Calculated properties

At the r2SCAN level, Al3 Ni1 Ta2 (space group R-3m) shows a bulk modulus of 184 GPa.

According to r2SCAN, Mn6AlSi (space group P4/mmm) has a bulk modulus of 126 GPa.

According to r2SCAN, Bi2 In4 Zn1 (space group I4/mmm) has a bulk modulus of 32 GPa.

At the r2SCAN level, Ca3 Na5 Pd1 (space group P-62m) shows a bulk modulus of 13 GPa.

According to r2SCAN, Mg1 N3 Sc3 (space group I-43m) has a bulk modulus of 143 GPa.

According to r2SCAN, MgAuGa (space group Pnma) has a bulk modulus of 88 GPa.

According to r2SCAN+rVV10, chalcopyrite magnesium silicon arsenide has a bulk modulus of 67 GPa.

According to r2SCAN, Ca2 Mg1 Pd2 (space group Immm) has a bulk modulus of 59 GPa.